Simulation summary

MACE-MPA-0+D3(BJ) (machine-learned potential) gives Ti2AlCuO6 [R3, no. 146] a C44 of 68.03 GPa.

HSE06@PBE gives HfSnO4 [Cmmm, no. 65] a computed minimum direct band gap of 3.909 eV.

PET-OMAD-S (machine-learned potential) gives Ti4CuLiS8 [F-43m, no. 216] (-1% uniaxial strain along [111]) a cell volume per atom of 17 Å³ per atom.

MS2 gives Zn4Te3O [P-43m, no. 215] (remark: doubtful) a DOS near EF (about ±0.2 eV) of 0.111 states/eV per atom.

DFT-PBE predicts that MoGeSi [I4mm, no. 107] (+3% biaxial strain in the (001) plane, other dimensions held) (remark: doubtful) has a DOS near EF (about ±0.2 eV) of 0.137 states/eV per atom.

DFT-PBE predicts that 2H-GaAgO2 [P63/mmc, no. 194] (-3.6% biaxial strain in the (0001) plane) has a lattice constant a of 2.929 Å, a cell parameter along the c axis of 12.68 Å, a D_calc of 7.385 g/cm3, an average nearest-neighbour interatomic distance of 2.024 Å, a shortest bond length from Ag to its first coordination sphere of 2.119 Å and a maximum distance from Ag to its first-shell neighbors of 2.119 Å.

GFN1-xTB (tight binding) predicts that MoTi4C5 [R-3m, no. 166] has a min. optical phonon freq. at Γ (imag. as negative) of 89.42 cm⁻¹.

DFT-PBEsol gives Ni2Ir3Cu [P3m1, no. 156] a DOS near EF (about ±0.2 eV) of 1.346 states/eV per atom, a DOS spin polarization near EF of -13.47 % and a maximum local spin moment of 0.648 μB.

hybrid DFT (HSE06) gives a two-dimensional structure of SnZrSe4 (-1.5% biaxial strain in its plane) an electron affinity (EA) of 6.0 eV.

DFT (r2SCAN) predicts that Al2YLaO6 [P4/mmm, no. 123] (+0.75% shear strain between [110] and [001]) has a hole eff. mass (directional harmonic avg.) of 0.833 mₑ, an E(ε) − E(0) of 0.304 meV/atom and a shear stress of 1.227 GPa.

DFT-PBE predicts that α-quartz SiO2 [P3221, no. 154] has a K0 of 42 GPa. In experiments on it, the bulk modulus is 37.7 GPa (α-quartz).

AM05 predicts that VN [P63/mmc] (on the lattice of MoN) has a DOS near EF (about ±0.2 eV) of 0.419 states/eV per atom.